crystal  system  method  remark  lower limit of log10 of the uptake rate on H-terminated Si(110) over that on SiO2 (400 °C)  lower limit of log10 of the uptake rate on H-terminated Si(110) over that on SiO2 (500 °C)  lower limit of log10 of the uptake rate on H-terminated Si(110) over that on SiO2 (600 °C)  upper limit of log10 of the uptake rate on H-terminated Si(110) over that on SiO2 (400 °C)  upper limit of log10 of the uptake rate on H-terminated Si(110) over that on SiO2 (500 °C)  upper limit of log10 of the uptake rate on H-terminated Si(110) over that on SiO2 (600 °C)
Si(110), with one H on each top Si atom versus amorphous SiO2 with 4.1 OH per nm²  initial uptake of (tert-butyl)phosphine with no inhibitor, precursor pressure of 10 Pa  transition-state theory on ωB97M-V//r²SCAN+rVV10 (no better than guessing on published processes)  r2SCAN+rVV10 missed its lab check on sticking probabilities; first steps on ideal surfaces, not a film's selectivity; one patch of a glass that a learned potential made; the limits are for a further step that takes 1 s or no time; the slab has a lower form; this approach missed its lab check on selectivity; uptake on SiO2 may be too low  2.5  1.4  1.4  6.3  5.6  5.1